Computed values

| Compound | Space group | Method | Result |
|---|---|---|---|
| Ru5V2HfB2 | P4/mbm, no. 127 | r2SCAN | minimum ruthenium–boron bond distance d_min 2.14 Å; minimum hafnium–ruthenium bond distance d_min 2.62 Å; minimum vanadium–boron bond distance d_min 2.64 Å |
| Pt2BaAs2 | P21/m, no. 11 | r2SCAN | imaginary part of the interband dielectric function at 0.5 eV 47; imaginary part of the interband dielectric function at 0.75 eV 22; imaginary part of the interband dielectric function at 1 eV 23; imaginary part of the interband dielectric function at 1.25 eV 24; imaginary part of the interband dielectric function at 1.5 eV 16; imaginary part of the interband dielectric function at 2 eV 10 |